DFT results

| compound | system | theory | remark | A_iso(¹⁷O) [MHz] | ¹⁷O hyperfine principal value (smallest in magnitude) [MHz] | intermediate-magnitude principal value of the ¹⁷O hyperfine tensor [MHz] | largest-magnitude principal value of the ¹⁷O hyperfine tensor [MHz] |
|---|---|---|---|---|---|---|---|
| low-density amorphous InGaZnO₄ (5.53 g/cm³) | O atom (neighbours Ga at 1.81 Å (which has 4 O), Zn at 1.95 Å (4 O), In at 2.12 Å (4 O); 4.93 Å from the defect) at an O vacancy holding one H (charge 0; as H on metal; the missing O was bonded to 1 In, 1 Ga and 1 Zn; nearest metals Zn at 1.8 Å, In at 2.4 Å, Ga at 2.8 Å, In at 3.2 Å and Zn at 3.4 Å) | LAK on r²SCAN geometries | not checked against measurements; a learned potential made the glass; it may ionize in a larger cell; this form is never the stable one in HSE06 | -97.0 | -84.0 | -84.0 | -124 |
| amorphous Ga2O3 | O atom (neighbours Ga at 1.85 Å (which has 4 O), Ga at 1.86 Å (4 O), Ga at 1.99 Å (4 O); 3.24 Å from the defect) at an O vacancy holding two H (charge +1; as one H on metal and a hydroxyl; the missing O was bonded to 3 Ga; nearest metals Ga at 1.9 Å, Ga at 1.9 Å, Ga at 2.5 Å, Ga at 3.3 Å and Ga at 3.5 Å) | HSE06 on r²SCAN geometries | not checked against measurements; a learned potential made the glass; this form is never the stable one in HSE06 | -152 | -140 | -140 | -175 |